First-principles data

crystal  symmetry  case  theory  G0W0 ionization potential [eV]  depth of the G0W0 quasiparticle conduction band edge below the vacuum level [eV]
Zr3GeO8  I-42m, No. 121  (0 0 1)-oriented surface  band alignment in G0W0 (on r2SCAN's bands)  9.05  2.89